First-principles data

r2SCAN+rVV10 on rescaled r2SCAN geometries run on VSi2 in P6222, diffusion of interstitial oxygen (remark: not checked against measurements; a lower path may have been missed) finished: migration barrier for diffusion in three dimensions (without zero-point energy) = 0.76 eV, migration barrier for diffusion in three dimensions (with zero-point energy from r2SCAN) = 0.73 eV